DFT results

Crystal  Case  Theory  Remark  Hole mobility at 300 K (in the strained plane, on average) [cm²/(V s)]  lab value
InN  +1.2% (0001) biaxial strain  PBEsol on HSE06 bands + spin-orbit coupling  doubtful  45.96  unstrained InN (wurtzite, P63mc): hole mobility = 30 cm²/(V s) (300 K)